HSE06@PBE predicts that CaO₆SrZr₂ (space group I-42m) has a calculated direct band gap of 5.693 eV.